Computed values

compound; space group; system; theory; calculated band gap [eV]
KAuF6; R-3; on the lattice of RbAuF6; HSE; 4.5